LDA predicts that trigonal MoSe2Te2W in P3m1, No. 156 (+1.5% biaxial strain in the (0001) plane) has a CBM effective mass of 0.50 mₑ.